PBEsol run on Mg2CdZnTe4 in Pm, #6 finished: direction-averaged hole mass mh (harmonic mean) = 0.255 m₀